Simulation summary

| formula | space group | functional | result |
|---|---|---|---|
| NiCr₂B₂ | Immm, #71 | HSE06 hybrid DFT | ε_∞ 29.5; index of refraction (n) 5.43; birefringence 0.944; sub-bandgap reflectance 0.475; clamped-ion polarisability 9.81 Å³ per formula unit |
| BaSr5S6 | C2/m | r²SCAN and r²SCAN+rVV10 | ε_∞ 4.33; ionic permittivity 6.43; index of refraction (n) 2.08; birefringence 0.002; sub-bandgap reflectance 0.123; clamped-ion polarisability 42.4 Å³ per formula unit |
| Ba2MoO5 | P1 | HSE06 hybrid DFT | ε_∞ 3.17; index of refraction (n) 1.78; birefringence 0.050; sub-bandgap reflectance 0.079; clamped-ion polarisability 15.6 Å³ per formula unit |
| GaIn₄AgSe₈ | P-42m, #111 | r²SCAN and r²SCAN+rVV10 | ε_∞ 7.18; ionic permittivity 3.82; index of refraction (n) 2.68; birefringence 0.005; sub-bandgap reflectance 0.208; clamped-ion polarisability 62.2 Å³ per formula unit |